Compound & Case & Method & Remark & Result \\
\hline
amorphous Ta2O5 with 4.7 OH per nm², carrying the product of O-H* + RuCp2 → O-Ru(C5H5)* + CpH & reaction Ru(C5H5)* + H2 → RuH* + CpH, 1.27 nm² cell & HSE06-D3(BJ)//r²SCAN+rVV10 & not checked against measurements; one patch of a glass that a learned potential made; the reference surface relaxed to a lower form; the slab has a lower form & net reaction energy with reactants and products at infinite separation 2.73 eV \\
a-SiO2 with an OH site density of 4.1 sites/nm² & reaction O-H* + HfCp(NMe2)3 → O-Hf(C5H5)(NMe2)2* + HNMe2 (HfCp(NMe2)3 = (cyclopentadienyl)tris(dimethylamido)hafnium) at a full inhibitor layer of CF3COOH (bound by CF3COOH + OH* → C2O2F3* + H2O; 3.4 per nm²), less one molecule per cell,, at a gas pressure of 10 Pa, in a 1.45 nm² simulation cell & transition-state theory on optB88-vdW//r²SCAN+rVV10 & not checked against measurements; one patch of a glass that a learned potential made; the slab has a lower form; with estimated vibrations & log10 of the rate constant from the adsorbed state in s⁻¹ at 250 °C 12.5; log10(k_rev/s⁻¹) at 250 °C 12.0; log10 of the reactive uptake coefficient at 250 °C 0.0 \\
bare W(110) & reaction [C3H4F3S]* + MoCl5 → Cl* + [C3H4F3S]MoCl4* at a full inhibitor layer of CF3C2H4SH (bound by CF3C2H4SH → C3H4SF3* + ½ H2; 6.1 per nm²), less one molecule per cell,, 1.48 nm² cell, gas at 10 Pa & transition-state theory on rev-vdW-DF2//r²SCAN+rVV10 & not checked against measurements; from a constrained structure, not a true saddle; the reference layer relaxed to a lower form; the top may be a constrained point on the way into the layer; with estimated vibrations & log10 of net reaction events per site per second at 250 °C, disregarding competing reactions -11.9; log10 of net reaction events per site per second at 400 °C, disregarding competing reactions -9.5; log10 of net reaction events per site per second at 550 °C, disregarding competing reactions -8.0 \\
clean (100) surface of TiN & reaction LaCp3 → C15H14La* + H* (by C-H scission, on the surface's metal atoms; LaCp3 = tris(cyclopentadienyl)lanthanum) at a full inhibitor layer of butanethiol (bound by BuSH → C4H9S* + ½ H2; 5.6 per nm²), less one molecule per cell,, 1.78 nm² supercell & r²SCAN+rVV10 & not checked against measurements; from a constrained structure, not a true saddle; the inhibitors move aside, over an unknown barrier; the reference layer relaxed to a lower form & ETS relative to the separated reactants 2.66 eV; barrier height measured from the adsorbed state 3.49 eV; inhibitor-induced shift in transition-state energy (inhibited minus uninhibited surface, each at its best site) 2.79 eV \\
Si0.5Ge0.5(100)-(2×1) with one Cl on each dimer atom versus amorphous SiO2 with 4.1 OH per nm² & initial uptake of Si3H8 with no inhibitor, at 10 Pa precursor & transition-state theory on r²SCAN+rVV10 (no better than guessing on published processes) & this method missed its lab check on sticking probabilities; first steps on ideal surfaces, not a film's selectivity; one patch of a glass that a learned potential made; the limits are for a further step that takes 1 s or no time; the slab has a lower form; this approach missed its lab check on selectivity; uptake on Cl-terminated SiGe may be too low & lower limit of [log10 R_uptake(Cl-terminated SiGe) − log10 R_uptake(SiO2)] at 400 °C -5.0; lower limit of [log10 R_uptake(Cl-terminated SiGe) − log10 R_uptake(SiO2)] at 500 °C -4.3; lower limit of [log10 R_uptake(Cl-terminated SiGe) − log10 R_uptake(SiO2)] at 600 °C -3.8; log10 relative uptake rate on Cl-terminated SiGe vs. SiO2 at 400 °C (upper limit) -2.0; log10 relative uptake rate on Cl-terminated SiGe vs. SiO2 at 500 °C (upper limit) -1.7; log10 relative uptake rate on Cl-terminated SiGe vs. SiO2 at 600 °C (upper limit) -1.5 \\
clean (111) surface of copper & reaction Ru(tmm)(CO)3 → Ru(tmm)(CO)2* + CO* (Ru(tmm)(CO)3 = tricarbonyl(trimethylenemethane)ruthenium) at a full inhibitor layer of 1-hexene (bound by BuCHCH2 → C6H11* + ½ H2; 2.7 per nm²), less one molecule per cell,, at a gas pressure of 10 Pa, in a 1.48 nm² simulation cell & transition-state theory on r²SCAN+rVV10 & not checked against measurements; an unconfirmed saddle; the inhibitors move aside, over an unknown barrier; the product can fall back, so it assumes a further step that takes 1 s; with estimated vibrations & log10 of net reaction events per site per second at 150 °C, disregarding competing reactions 4.2; log10 of net reaction events per site per second at 250 °C, disregarding competing reactions 2.3; log10 of net reaction events per site per second at 350 °C, disregarding competing reactions -0.2 \\
wurtzite CoO(0001) with 5.7 bridging OH per nm² (a model of cobalt's native oxide), carrying the product of Mo(CO)6 → Mo(CO)5* + CO & reaction Mo(CO)5* + H2 → Mo(CO)5(H2) (which leaves the surface), at a gas pressure of 10 Pa, in a 1.40 nm² simulation cell & transition-state theory on r²SCAN+rVV10 & not checked against measurements & log10 of net reaction events per site per second at 150 °C, disregarding competing reactions -5.5; log10 of net reaction events per site per second at 250 °C, disregarding competing reactions -3.8; log10 of net reaction events per site per second at 350 °C, disregarding competing reactions -2.6; log10 of net reaction events per site per second at 450 °C, disregarding competing reactions -1.7 \\
clean (110) surface of molybdenum & reaction Mo(CO)6 → Mo(CO)5* + CO* at a full inhibitor layer of acetic acid (bound by AcOH → C2H3O* + O* + ½ H2; 3.9 per nm²), 1.54 nm² supercell & rev-vdW-DF2//r²SCAN+rVV10 & not checked against measurements; from a constrained structure, not a true saddle; other bonds change too & ETS relative to the separated reactants 0.89 eV; barrier height measured from the adsorbed state 1.34 eV; inhibitor-induced shift in transition-state energy (inhibited minus uninhibited surface, each at its best site) 5.51 eV \\